Computed values

one Fe atom adsorbed on free-standing monolayer h-BN perforated by a six-atom (one-ring) hole was studied in RPBE on r2SCAN+rVV10 geometries (remark: the same calculation in r2SCAN+rVV10 missed its lab check), where its binding energy at the most stable site, relative to the free atom (positive = bound) equals 4.59 eV and its relative energy of the deepest site (zero: adatom on pristine sheet) equals -4.74 eV.

Within RPBE on r2SCAN+rVV10 geometries, one Zr atom on a free-standing graphene membrane with an O-substituted one-ring nanopore (6 C atoms missing, 6 rim atoms replaced by O) (remark: the same calculation in r2SCAN+rVV10 missed its lab check; a lower state that displaces an atom of the sheet isn't counted) is found to have a binding energy at the most stable site, relative to the free atom (positive = bound) of 4.63 eV and a relative energy of the deepest site (zero: adatom on pristine sheet) of -3.25 eV.

The H_i–S_Cu defect pair in Cu (Fm-3m) (108-site supercell) was studied in PBEsol on rescaled r2SCAN geometries (remark: not checked against measurements), where its binding energy Eb in the most energetically favorable arrangement identified (positive values indicate attraction) equals 0.007 eV.

Within r2SCAN, the N-O pair (both atoms off-center substitutionals on Ni sites) in NiAl (Pm-3m) (CsCl type structure, 108-site supercell, 2.65 Å apart, on lattice sites 4.05 Å apart, sharing 2 host neighbours, N beside 4 Al and 1 Ni, O beside 4 Al and 1 Ni) (remark: not checked against measurements; may include binding to the vacancies beside the guests; the interaction reaches far, so further shells and periodic images may matter) is found to have a binding energy Eb (positive values indicate an attractive interaction) of 0.527 eV.

one Zr atom on free-standing pristine monolayer h-BN was studied in rev-vdW-DF2 on r2SCAN+rVV10 geometries (remark: the same calculation in r2SCAN+rVV10 missed its lab check), where its binding energy at the most stable site, relative to the free atom (positive = bound) equals 1.09 eV and its energy at the penetration transition state, referenced to the free atom equals 3.82 eV.

The Al_Mo–Al_Mo defect pair in Mo (Im-3m) (108-site supercell, 4.46 Å apart, on lattice sites 4.46 Å apart, sharing 2 host neighbours) was studied in PBEsol on rescaled r2SCAN geometries (remark: the same calculation in r2SCAN missed its lab check on indium's pairs in Cu and Ag; may not be converged with the k-mesh), where its binding energy Eb (positive values indicate an attractive interaction) equals -0.038 eV.

one Li atom on free-standing monolayer 1H-MoS2 with a 21.8° tilt boundary of pentagons and heptagons, with Mo-Mo bonds was studied in rev-vdW-DF2 on r2SCAN+rVV10 geometries (remark: the same calculation in r2SCAN+rVV10 missed its lab check), where its binding energy at the most stable site, relative to the free atom (positive = bound) equals 3.10 eV, its energy at the penetration transition state, referenced to the free atom equals -1.21 eV, its relative energy of the deepest site (zero: adatom on pristine sheet) equals -1.38 eV and its energy change from an adatom on the pristine sheet to the transition state for crossing the sheet equals 0.51 eV.

single Mn atom on free-standing pristine h-BN monolayer was studied in r2SCAN+rVV10 (remark: this method missed its lab check), where its binding energy at the most stable site, relative to the free atom (positive = bound) equals 0.17 eV, its energy at the penetration transition state, referenced to the free atom equals 6.04 eV, its lowest-energy-site energy with respect to bulk manganese equals 3.29 eV and its transition-state energy for passing through the sheet, relative to bulk Mn equals 9.50 eV.

one Zn atom on a free-standing octahedral (1T) SnS₂ monolayer missing one S atom from the upper face and a nearest S atom from the lower face was studied in HSE06+rVV10 on r2SCAN+rVV10 geometries (remark: the same calculation in r2SCAN+rVV10 missed its lab check), where its binding energy at the most stable site, relative to the free atom (positive = bound) equals 1.01 eV, its energy at the penetration transition state, referenced to the free atom equals -0.49 eV, its relative energy of the deepest site (zero: adatom on pristine sheet) equals 0.00 eV and its energy change from an adatom on the pristine sheet to the transition state for crossing the sheet equals 0.52 eV.

single Nb atom on free-standing pristine h-BN monolayer was studied in HSE06+rVV10 on r2SCAN+rVV10 geometries (remark: the same calculation in r2SCAN+rVV10 missed its lab check), where its binding energy at the most stable site, relative to the free atom (positive = bound) equals 0.92 eV and its energy at the penetration transition state, referenced to the free atom equals 4.28 eV.

one Na atom on defect-free freestanding single-layer GaS was studied in RPBE on r2SCAN+rVV10 geometries (remark: the same calculation in r2SCAN+rVV10 missed its lab check), where its binding energy at the most stable site, relative to the free atom (positive = bound) equals 0.49 eV and its energy at the penetration transition state, referenced to the free atom equals 1.80 eV.

one K atom on free-standing monolayer h-BN with a divacancy was studied in HSE06+rVV10 on r2SCAN+rVV10 geometries (remark: the same calculation in r2SCAN+rVV10 missed its lab check), where its binding energy at the most stable site, relative to the free atom (positive = bound) equals 3.76 eV, its energy at the penetration transition state, referenced to the free atom equals 1.17 eV, its relative energy of the deepest site (zero: adatom on pristine sheet) equals -3.57 eV and its energy change from an adatom on the pristine sheet to the transition state for crossing the sheet equals 1.36 eV.

Within HSE06+rVV10 on r2SCAN+rVV10 geometries, single Y atom on freestanding 1H-MoS₂ monolayer with an S divacancy formed by removing the top and bottom S atoms of one column (remark: the same calculation in r2SCAN+rVV10 missed its lab check) is found to have a binding energy at the most stable site, relative to the free atom (positive = bound) of 5.81 eV, an energy at the penetration transition state, referenced to the free atom of -1.37 eV, a relative energy of the deepest site (zero: adatom on pristine sheet) of -3.22 eV and an energy change from an adatom on the pristine sheet to the transition state for crossing the sheet of 1.22 eV.

Within HSE06+rVV10 on r2SCAN+rVV10 geometries, one Pd atom on free-standing monolayer h-BN with a single B vacancy, at 6% biaxial tension (remark: the same calculation in r2SCAN+rVV10 missed its lab check) is found to have a binding energy at the most stable site, relative to the free atom (positive = bound) of 5.67 eV, an energy at the penetration transition state, referenced to the free atom of -5.11 eV, a relative energy of the deepest site (zero: adatom on pristine sheet) of -4.39 eV and an energy change from an adatom on the pristine sheet to the transition state for crossing the sheet of -3.83 eV.

Within HSE06+rVV10 on r2SCAN+rVV10 geometries, one Mo atom on defect-free freestanding single-layer GaS (remark: the same calculation in r2SCAN+rVV10 missed its lab check) is found to have a binding energy at the most stable site, relative to the free atom (positive = bound) of 2.65 eV.

single Ni atom on freestanding monolayer 1H-MoS₂ with one Mo and three adjacent S atoms removed from the upper face was studied in r2SCAN+rVV10 (remark: this method missed its lab check), where its binding energy at the most stable site, relative to the free atom (positive = bound) equals 5.43 eV, its lowest-energy-site energy with respect to bulk nickel equals -0.58 eV and its relative energy of the deepest site (zero: adatom on pristine sheet) equals -2.15 eV.

one C atom on free-standing graphene with a single C vacancy was studied in HSE06-D3(BJ) on r2SCAN+rVV10 geometries (remark: barely checked against measurements), where its binding energy at the most stable site (relative to the free atom, positive if bound) equals 16.07 eV.

one Ru atom on free-standing pristine monolayer 1H-MoS2, at 2% biaxial tension was studied in rev-vdW-DF2 on r2SCAN+rVV10 geometries (remark: the same calculation in r2SCAN+rVV10 missed its lab check), where its binding energy at the most stable site, relative to the free atom (positive = bound) equals 3.29 eV and its energy at the penetration transition state, referenced to the free atom equals -1.27 eV.

Within rev-vdW-DF2 on r2SCAN+rVV10 geometries, one Pb atom on free-standing graphene with a four-atom vacancy (one C plus its three nearest neighbours removed) whose 6 rim atoms each carry one H (remark: the same calculation in r2SCAN+rVV10 missed its lab check) is found to have a binding energy at the most stable site, relative to the free atom (positive = bound) of 1.53 eV, an energy at the penetration transition state, referenced to the free atom of 0.04 eV, a relative energy of the deepest site (zero: adatom on pristine sheet) of -1.06 eV and an energy change from an adatom on the pristine sheet to the transition state for crossing the sheet of 0.51 eV.

Within HSE06+rVV10 on r2SCAN+rVV10 geometries, one Al atom on free-standing graphene with a four-atom vacancy (one C plus its three nearest neighbours removed) whose 6 rim atoms each carry one H (remark: the same calculation in r2SCAN+rVV10 missed its lab check) is found to have a binding energy at the most stable site, relative to the free atom (positive = bound) of 2.08 eV, an energy at the penetration transition state, referenced to the free atom of -0.78 eV, a relative energy of the deepest site (zero: adatom on pristine sheet) of -0.94 eV and an energy change from an adatom on the pristine sheet to the transition state for crossing the sheet of 0.36 eV.

one zirconium atom on an unsupported, defect-free monolayer of 1H-NbS₂ was studied in r2SCAN+rVV10 on rev-vdW-DF2 geometries (remark: this method missed its lab check; noisy, as this method makes the sheet falsely magnetic), where its binding energy at the most stable site, relative to the free atom (positive = bound) equals 7.28 eV and its energy at the penetration transition state, referenced to the free atom equals -3.64 eV.

Within PBEsol on rescaled r2SCAN geometries, the N_i-O_i defect pair in CuAl₂ (I4/mcm) (θ phase structure, 96-site supercell, 2.65 Å apart, sharing 2 host neighbours, N beside 4 Al, O beside 4 Al) (remark: not checked against measurements) is found to have a binding energy Eb (positive values indicate an attractive interaction) of 0.180 eV.

The Al-H pair (Al on Ir's site and interstitial H) in Ir (Fm-3m) (108-site supercell, 3.31 Å apart, sharing 3 host neighbours, H beside 6 Ir) was studied in PBEsol on rescaled r2SCAN geometries (remark: not checked against measurements), where its binding energy Eb (positive values indicate an attractive interaction) equals 0.061 eV.

Within RPBE on r2SCAN+rVV10 geometries, one Bi atom on free-standing graphene with a divacancy whose 4 rim atoms are replaced by N (remark: the same calculation in r2SCAN+rVV10 missed its lab check) is found to have a binding energy at the most stable site, relative to the free atom (positive = bound) of 1.96 eV, an energy at the penetration transition state, referenced to the free atom of 1.63 eV, a relative energy of the deepest site (zero: adatom on pristine sheet) of -2.07 eV and an energy change from an adatom on the pristine sheet to the transition state for crossing the sheet of 1.52 eV.